DFT results

Q: What does DD-PBE0 on HSE06 geometries give for W on Al's site in wurtzite AlN [P63mc] (charge 0, spin 3/2, about Cs symmetry, nucleus: Al with 4 N at 1.88 to 1.89 Å, 3.23 Å from the atom with the most spin) (remark: the ground state is unsure; the isotropic part lacks core polarization)?
A: The ²⁷Al Fermi contact coupling A_iso is 14.5 MHz and the ²⁷Al anisotropic hyperfine constant b (A∥ = a + 2b) is 1.10 MHz.